WTi$_{2}$Si$_{2}$C$_{5}$ [R3m, no. 160] was studied in rMS-RPBEl, where its electronic density of states near the Fermi level (within about 0.4 eV) equals 0.272 states/eV per atom.